Calculated properties

DFT-r2SCAN predicts that beta-cristobalite silica in No. 122 ((110) plane strained biaxially by -1.5%) has an energy relative to the unstrained cell of 2.463 meV/atom and a mean in-plane stress, positive in tension of -1.371 GPa. MACE-MPA-0 (machine-learned potential) gives NaAg2 in No. 227 ((001) plane strained biaxially by +0.5%) an energy relative to the unstrained cell of 0.196 meV/atom and a mean in-plane stress, positive in tension of 0.283 GPa. PBE+D3(BJ) predicts that tetragonal SiS2 in I-42d (-4.5% biaxial strain in the (001) plane, other dimensions held) has an energy relative to the unstrained cell of 18.81 meV/atom and a mean in-plane stress, positive in tension of -3.573 GPa. DFT-PBE predicts that rock-salt CaSe in Fm-3m (+2% biaxial strain in the (001) plane) has an energy relative to the unstrained cell of 6.643 meV/atom and a mean in-plane stress, positive in tension of 2.062 GPa.